{"formula": "yttrium iridium silicide YIrSi", "sg": "Pnma", "case": "(010) facet, film thickness 6.3 Å", "xc": "DFT-LDA", "remark": "doubtful: it includes the strain energy of another functional's geometry", "surface energy [J/m2]": 2.2}
{"formula": "K₂Rb₃AuO₂Te", "sg": "Pmm2", "xc": "GGA-PBEsol", "volume [Å³/atom]": 32}